{"formula": "NaBeP", "sg": "P63/mmc", "case": "(0001) surface", "xc": "r²SCAN+rVV10", "IP [eV]": 1.74}
{"formula": "NbI3", "sg": "Pmmn", "case": "(010) surface", "xc": "r²SCAN+rVV10", "IP [eV]": 4.99}
{"formula": "LiFe2CrRh2O8", "sg": "P43212", "case": "(100) surface", "xc": "r²SCAN+U", "IP [eV]": 4.87}
{"formula": "monoclinic Ge₃AsP", "sg": "C2/m, No. 12", "case": "(100) surface plane", "xc": "r²SCAN", "IP [eV]": 4.59}
{"formula": "monoclinic AgCuP₄", "sg": "P2₁/c, No. 14", "case": "(100) surface plane", "xc": "r²SCAN", "IP [eV]": 4.15}
{"formula": "gamma-yttrium disilicate", "case": "(010) surface plane", "xc": "r²SCAN", "IP [eV]": 6.67}
{"formula": "orthorhombic Ti₂AgGdO₆", "sg": "Pmc2₁, No. 26", "case": "(100) surface plane", "xc": "r²SCAN", "IP [eV]": 5.77}
{"formula": "Sc2GeS5", "sg": "P-1", "case": "(010) surface", "xc": "r²SCAN", "IP [eV]": 6.26}
{"formula": "InN", "sg": "F-43m", "case": "(110) surface", "xc": "r²SCAN", "IP [eV]": 5.27}
{"formula": "rhombohedral Zn₄KAs₂P", "sg": "R3̄m, No. 166", "case": "(101̄4) surface plane", "xc": "r²SCAN+rVV10", "IP [eV]": 3.66}
{"formula": "Gd2GeO5", "sg": "P21/c", "case": "(100) surface", "xc": "r²SCAN", "IP [eV]": 5.93}
{"formula": "Cu3AlGeS5", "sg": "P21", "case": "(001) surface", "xc": "r²SCAN", "IP [eV]": 5.21}
{"formula": "rhombohedral Ga₂In₂ZnAs₄Te", "sg": "R3m, No. 160", "case": "(112̄0) surface plane", "xc": "r²SCAN+rVV10", "IP [eV]": 5.14}
{"formula": "orthorhombic BeMgTe₂", "sg": "Pna2₁, No. 33", "case": "(110) surface plane", "xc": "r²SCAN", "IP [eV]": 6.01}
{"formula": "rhombohedral Ge₂Te₃", "sg": "R3̄, No. 148", "case": "(0001) surface plane", "xc": "r²SCAN+rVV10", "IP [eV]": 5.63}
{"formula": "monoclinic Pd₅P₈S₂", "sg": "P2₁/c, No. 14", "case": "(100) surface plane", "xc": "r²SCAN+rVV10", "IP [eV]": 5.63}
{"formula": "Ca5Ge2N6", "sg": "C2/m", "case": "(11-1) surface", "xc": "r²SCAN", "IP [eV]": 3.32}
{"formula": "tetragonal MgLi₂SiTe₄", "sg": "I4̄, No. 82", "case": "(100) surface plane", "xc": "r²SCAN", "IP [eV]": 5.67}
{"formula": "patronite vanadium tetrasulfide", "case": "(011) surface plane", "xc": "r²SCAN", "IP [eV]": 5.32}
{"formula": "orthorhombic BiBaSe₃", "sg": "P2₁2₁2₁, No. 19", "case": "(001) surface plane", "xc": "r²SCAN", "IP [eV]": 5.12}
{"formula": "monoclinic AlBO₃ (aluminum orthoborate)", "sg": "Cc, No. 9", "case": "(010) surface plane", "xc": "r²SCAN", "IP [eV]": 8.15}
{"formula": "monoclinic ordered Cd₀.₅Zn₀.₅As₂", "sg": "P2₁/c, No. 14", "case": "(100) surface plane", "xc": "r²SCAN", "IP [eV]": 4.38}
{"formula": "triclinic Ga₃OCl₅", "sg": "P1̄, No. 2", "case": "(010) surface plane", "xc": "r²SCAN+rVV10", "IP [eV]": 7.32}
{"formula": "monoclinic Ga₂Pd₂O₇", "sg": "C2/m, No. 12", "case": "(201̄) surface plane", "xc": "r²SCAN", "IP [eV]": 6.16}
{"formula": "monoclinic CuAsTe", "sg": "C2/c, No. 15", "case": "(110) surface plane", "xc": "r²SCAN+rVV10", "IP [eV]": 5.13}
{"formula": "trigonal ScMg₂KS₄", "sg": "P3̄m1, No. 164", "case": "(011̄2) surface plane", "xc": "r²SCAN", "IP [eV]": 4.78}
{"formula": "delafossite ScAgO₂", "sg": "R3̄m, No. 166", "case": "(011̄2) surface plane", "xc": "r²SCAN", "IP [eV]": 5.43}
{"formula": "rhombohedral CdGeS₂", "sg": "R3̄m, No. 166", "case": "(112̄6) surface plane", "xc": "r²SCAN+rVV10", "IP [eV]": 5.20}
{"formula": "monoclinic Sn₄Tl₃CsS₆", "sg": "P2₁, No. 4", "case": "(100) surface plane", "xc": "r²SCAN", "IP [eV]": 4.50}
{"formula": "Pb2GeTa4O13", "sg": "P21", "case": "(101) surface", "xc": "r²SCAN", "IP [eV]": 6.14}
{"formula": "tetragonal Be₂Si₉S₂₀", "sg": "I4̄2m, No. 121", "case": "(100) surface plane", "xc": "r²SCAN", "IP [eV]": 6.38}
{"formula": "orthorhombic SiC (silicon carbide)", "sg": "Pbam, No. 55", "case": "(100) surface plane", "xc": "r²SCAN", "IP [eV]": 5.49, "observed": "SiC (phase not stated): ionisation energy = 6.5 eV (approximate value)"}